Crystal	Symmetry	System	experimental value	Theory	Remark	Result
ordered PbS0.8Se0.2 (100) surface	C2/m, #12	12.3 Å thick	-	r2SCAN meta-GGA	-	surface energy σ 0.41 J/m²
Hf4CN3	Pm-3m, #221	-	-	DFT (PBE)	-	density of electronic states g(E) within roughly 0.4 eV on either side of the Fermi level 0.283 states/eV per atom
ZnMg2O3 (001) surface	I4/mmm, #139	6.3 Å thick	-	r2SCAN meta-GGA	-	VBM depth below vacuum 4.75 eV
V3NbTa2N6	P-6, #174	-	-	DFT (PBEsol)	-	ΔHf -1.28 eV per atom
zincblende ZnO (110) surface	-	6.5 Å thick	-	MACE-MPA-0+D3(BJ) (machine-learned potential)	-	surface energy σ 1.24 J/m²
ordered LiTa0.5Nb0.5O3	R3, #146	neutral missing Ta atom, 40-atom cell, chemical potentials of the pure elements	-	DFT (PBE)	-	formation energy 17.40 eV
Cd3SeS2	Imm2	As substituting for S, 1 in 10	-	r2SCAN meta-GGA	doubtful	ΔE_sub 2.50 eV
ordered TiSi0.5Ge0.5 (100) surface	C2/m, #12	8.7 Å thick	-	MACE-MPA-0 (machine-learned potential)	-	surface energy σ 1.05 J/m²
D024 HfPd3	P63/mmc	neutral Pd-on-Hf antisite (site 2 of 2), 32-atom cell, Hf-rich	-	r²SCAN+D3(BJ)-ATM	doubtful: it includes the strain energy of another functional's geometry	formation energy 4.56 eV
ordered GaP0.5As0.5	Pmn2_1, #31	-	-	PET-OMAD-S (machine-learned potential)	-	average volume per atom 21.3 A^3/atom
Al2CaSi2 (11-20) surface	P-3m1, #164	4.2 Å thick	-	DFT-LDA	doubtful: it includes the strain energy of another functional's geometry	surface energy σ 1.01 J/m²
BN	P-6m2, #187	two-dimensional structure, layer number N = 1	BN (cubic, F-43m): electron affinity -0.3 eV	r2SCAN meta-GGA	-	conduction band minimum below the vacuum level 0.81 eV